Simulation summary

Q: What does ωB97M-V/SMD//B3LYP-D4 with no outer waters give for the aqueous conversion of [Mn(HNO3)(OH)(H2O)4]²⁺ (octahedral, quintet, ligand bound by 1 O, protonated at O) to [Mn(NO3)(H2O)5]²⁺ (octahedral, quintet, ligand bound by 1 O) (balanced by liquid water; ligand, in any protonation state: nitrate) (remark: not checked against measurements)?
A: The Gibbs energy change under standard-state conditions at 25 °C is -11.0 kJ mol⁻¹.